DFT results

According to HSE06 on r²SCAN+rVV10 geometries, wurtzite GaN with Dy on 4.17% of the cation sites (stress-free, one quasi-random Ga46Dy2N48 cell, lowest unconstrained path found for polarization reversal in 48 formula units) (remark: 4f levels left out) has a calculated band gap (at the transition state) of 3.03 eV.
According to r²SCAN+rVV10, non-polar orthorhombic (Pbcn) HfO2 with Sr on 6.25% of the cation sites and Mo on 6.25% of the cation sites (stress-free, one quasi-random Hf28Sr2Mo2O64 cell) (remark: not checked against measurements) has a calculated band gap (counting any defect levels) of 2.57 eV.
At the HSE06 on r²SCAN+rVV10 geometries level, layered hexagonal (held flat) GaN with Be on 16.7% of the cation sites and Ti on 16.7% of the cation sites (stress-free, one quasi-random Ga32Be8Ti8N48 cell) (remark: this method missed its lab check) shows a calculated band gap (counting any defect levels) of 1.87 eV.
At the rev-vdW-DF2 level, 6-layer MoS₂ with the layer registry AbA/BcB/AbA/CaC/BcB/CaC (stacking sequence read from the bottom up, capital letters denote anions) (remark: not checked against measurements) shows a calculated band gap of 0.86 eV.